First-principles data

Calculations on the elementary step SiF2* → SiF* + F* on Si-terminated MoSi2(10-11) (hexagonal phase) with harmonic transition-state theory on optB88-vdW//rev-vdW-DF2 (remark: the same calculation in rev-vdW-DF2 missed its lab check on barriers) yield a log10 k_fwd (s⁻¹) at 200 °C of 8.0, a log10 k_fwd (s⁻¹) at 300 °C of 8.7, a log10 k_fwd (s⁻¹) at 400 °C of 9.2, a log10 of the reverse rate coefficient in s⁻¹ per surface site at 300 °C, for unit coverages of the reacting species of 9.9 and a log10 of the reactive sticking probability at 300 °C of 0.0.
Calculations on the reaction [C5H7O2]* + Zr(NMe2)4 → NMe2* + [C5H7O2]Zr(NMe2)3* (Zr(NMe2)4 = tetrakis(dimethylamido)zirconium) at a full inhibitor layer of acetylacetone (enol) (bound by Hacac → C5H7O2* + ½ H2; 3.4 per nm²) on bare TiN(100) slab (1.78 nm² cell, gas at 10 Pa) with transition-state theory on optB88-vdW//r²SCAN+rVV10 (remark: not checked against measurements; from a constrained structure, not a true saddle; with estimated vibrations) yield a log10 of the reactive sticking coefficient at 250 °C of -42.9.
With rev-vdW-DF2, we obtain for SiClF3 adsorbed on Si-terminated Mo3Si(110) (remark: this method missed its lab check on binding energies) a ΔG_ads (harmonic approximation, 200 °C, 10 Pa) of 0.88 eV, a ΔG_ads (harmonic approximation, 300 °C, 10 Pa) of 1.11 eV and a ΔG_ads (harmonic approximation, 400 °C, 10 Pa) of 1.33 eV.
With r²SCAN+rVV10, we obtain for the etch step (*Si)2SiF2 + HF(g) + HF(g) → (*Si)SiF3 + *SiH + HF(g) (HF breaking the Si-Si back bond, with a second HF as the proton's relay; once the site has reacted with 1 HF) on Si(111) with a full layer of H, one on each top Si atom (1.15 nm² cell) (remark: this method missed its lab check on barriers) an activation energy from the adsorbed state of 1.37 eV, an apparent activation barrier relative to the separated reactants of 0.62 eV and a reverse activation barrier relative to the adsorbed products of 2.11 eV.
With RPBE, we obtain for C54 TiSi2 (Fddd, #70) (with a the shortest axis and c the longest) (remark: not checked against measurements) a λ_e-ph of 0.295, a transport e-ph coupling strength in the a direction, λ_tr,a of 0.299, an electron–phonon transport coupling parameter λ_tr for current along b of 0.325, a λ_tr,c of 0.294 and a logarithmically averaged phonon energy ħω_log of 29.2 meV.
Calculations on the (P_C + O_C) complex in 4H-SiC (in its lowest form at each charge) with HSE06 (remark: the pair may not be bound; not checked against measurements) yield a relaxation volume (charge state +3, electron reservoir at the VBM) of 11.3 Å³, a ΔV_rel (q = +3, E_F = E_C) of 12.4 Å³, a change in formation energy per unit tensile biaxial strain in the (001) plane for charge state +3 with the Fermi level at the valence band maximum of -442 meV/%, a rate of change of the formation energy with uniaxial-stress tensile strain along [100], q = +3, Fermi energy at the valence band edge, lowest value over orientations of -191 meV/% and a max. dE_f/dε over orientations (uniaxial stress ∥ [100], tensile ε > 0, q = +3, E_F = E_VBM) of -142 meV/%.
With HSE06 on r²SCAN geometries, we obtain for an O atom (bonded to 1 Ga and 3 Zn; 3.34 Å from the defect) at an O vacancy holding one H (charge -1; as H on metal; the missing O was bonded to 3 In and 1 Ga; nearest metals Zn at 1.4 Å, In at 1.8 Å, In at 2.3 Å, Ga at 3.0 Å and Ga at 3.5 Å) in low-density amorphous structure of InGaZnO4 at 5.53 grams per cubic centimetre (remark: such values missed their lab check; a learned potential made the glass; metals trap two of the electrons, and in HSE06 such forms are almost never as stable as charge +1; includes a lasting rearrangement of the glass) an electric quadrupole coupling constant C_Q of the O-17 nucleus of 2.94 MHz.
Calculations on slip by 1/2[1-10] on (110) in AlAs (F-43m) with HSE06 on r²SCAN geometries (remark: not checked against measurements) yield an unstable stacking fault energy γ_usf with relaxation only normal to the slip plane of 1598 mJ/m².
Calculations on the Li_In defect in bixbyite In2O3 (on the In site with 6 O neighbours at a mean 2.19 Å, net spin 1 μB at charge -1 and 0 μB at charge -2) with HISS (remark: one charge is never the lowest (negative U); the host also self-traps holes; from an extrapolated curve; such barriers missed their lab check, and real ones can be far lower) yield a height of the crossing point above the initial-state minimum in the configuration coordinate diagram, hole capture at q = -2 of 0.10 eV.
Calculations on Cl-for-Si substitution at the β-Si3N4(0001)/Si-terminated CoSi2(111) CSL interface (one solute atom per 0.49 nm², matched at 4:1 surface cells, rotated by 0°, Si3N4 strained by -1.2% and -1.2%) with GGA-PBEsol (remark: the same calculation in r2SCAN missed its lab check; an idealized interface, with no sites tried inside the Si3N4; the fracture surfaces are metastable) yield a Rice-Wang ΔW_sep per solute, solute retained on the cleaved CoSi2 surface (< 0 embrittling) of -2.61 eV.
Calculations on the reaction H2O* → OH* + H* on Mo(110) precovered with 10.7 O per nm² (1.12 nm² cell) with r²SCAN+rVV10//rev-vdW-DF2 (remark: the same calculation in rev-vdW-DF2 missed its lab check on clean surfaces' barriers; the layer rearranges into a lower form than its reference; the layer has a lower arrangement that the search missed; counts from the reactant's rearranged layer) yield a transition-state energy relative to the adsorbed reactant of 0.81 eV and a reverse barrier referenced to the products adsorbed separately of 1.88 eV.
Calculations on an In atom (bonded to 6 O; 3.72 Å from the defect) at an O vacancy holding two H (charge 0; as two H on metals; the missing O was bonded to 3 In and 1 Zn; nearest metals In at 1.9 Å, In at 2.5 Å, In at 2.5 Å, Zn at 2.6 Å and In at 3.6 Å) in amorphous phase of In-Ga-Zn-O with 5:1:3 cation stoichiometry with HSE06 on r²SCAN geometries (remark: such values missed their lab check, which had only other elements; a learned potential made the glass) yield a quadrupole coupling constant C_Q of ¹¹⁵In of -59 MHz.
Calculations on the gas-phase dissociation RhCp(PH3) → Rh(PH3) + Cp with r²SCAN-D4//ωB97X-D3(BJ) (remark: not checked against measurements; a ground state's spin is unsure) yield a BDE at 0 K of 3.03 eV.
Calculations on NH3 adsorbed on hydroxylated monoclinic ZrO2(001), with 7.5 bridging OH per nm² (coverage 0.93 per nm², intact) with ωB97M-V//r²SCAN+rVV10 (remark: not checked against measurements) yield an adsorption energy, negative when adsorption is favourable of -1.10 eV.
With ωB97M-V//PBE0-D3(BJ), we obtain for the gas-phase reaction SiH3(OiPr) → SiH3(OH) + propene (remark: not checked against measurements) a reaction enthalpy at 298 K of 61.8 kJ mol⁻¹, a reaction free energy at 298 K and 1 bar of 13 kJ mol⁻¹, a reaction free energy at 500 K and 1 bar of -21 kJ mol⁻¹ and a reaction free energy at 700 K and 1 bar of -56 kJ mol⁻¹.
Calculations on gaseous Ni(O)H⁻ (triplet, anion of: hydridooxonickel) with ωB97X-D3(BJ) yield an internuclear separation R(Ni–O) of 1.656 Å, an internuclear separation R(Ni–H) of 1.626 Å and a ∠H–Ni–O of 180 deg.
With ωB97M-V//ωB97X-D3(BJ), we obtain for the gas-phase dissociative electron attachment e⁻ + SnH3(SMe) → SnH3 + SMe⁻ (remark: not checked against measurements) a thermochemical onset at 0 K of 1.09 eV.
With HSE06 ΔSCF on r²SCAN geometries, we obtain for a Zn atom (neighbours O at 1.95, 1.95, 1.98 and 1.99 Å; nearest metal Zn at 2.75 Å; 3.22 Å from the defect) at an O vacancy (charge +2; the missing O was bonded to 1 In, 2 Ga and 1 Zn; nearest metals In at 2.2 Å, Ga at 2.2 Å, Ga at 2.4 Å, Zn at 3.1 Å and Ga at 3.2 Å) in amorphous In-Ga-Zn oxide (In:Ga:Zn = 4:2:3) (remark: not checked against measurements; a learned potential made the glass; the structure isn't a minimum in HSE06; without the cell's charged background, about 0.2 eV higher per unit of positive charge) a Zn 2p BE shift vs. mean Zn BE of the defect-free film of -0.24 eV.
With r²SCAN+rVV10, we obtain for tBuSH adsorbed on α-cristobalite SiO2(101) with 4.9 single silanols per nm² (coverage 0.61 per nm², intact) a closest H···S hydrogen-bonding contact, surface O-H as donor of 2.18 Å and a largest S-C bond length change, adsorbed minus free molecule of 0.011 Å.
With GGA-PBEsol, we obtain for Al-doped antipolar orthorhombic Pbca HfO2 with 6.25% Al on the cation sites and 1.56% charge-compensating O vacancies on the O sites (clamped to the polar phase's (111) plane at -1% biaxial strain, in its own lowest orientation, one quasi-random Hf30Al2O63 cell) (remark: not checked against measurements) an energy difference from the polar Pca2_1 film, E − E_film(Pca2_1) of -3.6 meV per formula unit.
Calculations on the loss of one H atom from adsorbed CH3NHCH to the Co(0001) surface, leaving CH3NHC* and H* with RPBE//rev-vdW-DF2 (remark: not checked against measurements) yield a reaction energy E_rxn, non-interacting separate adsorbates of -0.71 eV.
Calculations on gaseous nBuSH (name: 1-butanethiol) with binary-encounter-Bethe (BEB) theory on Hartree-Fock orbitals with an ωB97M-V threshold (remark: not checked against measurements) yield an E(σ_max) for electron-impact ionization of 72 eV.
With harmonic transition-state theory on RPBE//rev-vdW-DF2, we obtain for SiOC(CH3)(CHC(CH3)(O))(a) fragmentation to acac(a) + Si(a) on (111)-oriented iridium (acac: acetylacetonate) a log10 k_fwd (s⁻¹) at 200 °C of 6.8, a log10 k_fwd (s⁻¹) at 300 °C of 7.9, a log10 k_fwd (s⁻¹) at 400 °C of 8.6 and a log10 of the reverse rate coefficient in s⁻¹ per surface site at 300 °C, for unit coverages of the reacting species of 9.2.
With r²SCAN on r²SCAN+rVV10 geometries, we obtain for a surface Ru atom (bonded to 9 Ru, and to N and C of the adsorbate; 0.1 Å above the adsorbate-free surface's top heavy atom) beside intact adsorbed imidazole on pristine Ru(0001) (coverage 0.99 per nm²) a net Bader charge of the ruthenium atom in the ground state of 0.14 e and a Ru Bader charge (core-hole state, incl. hole charge) of -0.15 e.
With r²SCAN+rVV10, we obtain for layered hexagonal (held flat) GaN with Hf on 6.25% of the cation sites and compensating vacancies on 2.08% of the cation sites (stress-free, one quasi-random Ga44Hf3N48 cell) a V per cation of 22.60 Å³ and a c-to-a ratio of 1.424.
With PBEsol ΔSCF on r²SCAN+rVV10 geometries, we obtain for a C atom (in C3H8Si; bonded to 2 H and Si, and to Si of the surface) of reacted SiMe3Cl (split into C3H8Si (on N and Si), H (on N) and Cl (on Si)) on bare (0001) face of beta-Si3N4 (coverage 0.67 per nm²) (remark: not checked against measurements; the surface is metastable, as it has a lower form; other products may be lower) a C 1s binding energy shift relative to C bonded to 3 H and one Si in gas-phase SiMe3Cl of -1.21 eV.
With r²SCAN, we obtain for wurtzite ZnO co-doped with Na (16.7% of cation sites) and Al (16.7% of cation sites) (stress-free, one quasi-random Zn32Na8Al8O48 cell, single domain) (remark: not checked against measurements) a piezoelectric modulus e33 of 1.10 C/m², a piezoelectric modulus e31 of -0.51 C/m², a piezoelectric modulus e15 of -0.42 C/m² and an effective piezoelectric stress coefficient e31,f of a clamped film of -1.10 C/m².
With r²SCAN-D4//ωB97X-D3(BJ), we obtain for the Ru(CO)(PH3)⁻ + CO⁺ ion-pair channel of gas-phase Ru(CO)2(PH3) under electron impact (remark: not checked against measurements) a thermochemical onset at 0 K of 14.88 eV.
With RPBE-D3//r²SCAN+rVV10, we obtain for GaEt3 adsorbed on amorphous HfO2 with 6.7 OH per nm² (coverage 0.84 per nm², intact) (remark: not checked against measurements; one small patch, and a learned potential made the glass) an adsorption energy, negative when adsorption is favourable of -1.20 eV.
With r²SCAN-D4//ωB97X-D3(BJ), we obtain for the S⁺ + OH⁻ ion-pair channel in electron collisions with gas-phase S(OH) (remark: not checked against measurements) a thermochemical onset at 0 K of 12.07 eV.
With RPBE on rescaled r²SCAN geometries, we obtain for O at a vacancy trap site in Ta (Im-3m, #229) (remark: not checked against measurements) a log10 of the vacancy concentration per host atom required to trap 50% of the O at 100 °C of -12.7, a log10 of the vacancy concentration per host atom required to trap 50% of the O at 400 °C of -7.2 and a log10 of the vacancy concentration per host atom required to trap 50% of the O at 800 °C of -4.6.
With PBE0-D3(BJ)//ωB97X-D3(BJ), we obtain for the gas-phase dissociative electron attachment e⁻ + ZnEt(OiPr) → Zn(OiPr)⁻ + C2H5 (remark: not checked against measurements) a thermochemical onset at 0 K of 1.19 eV.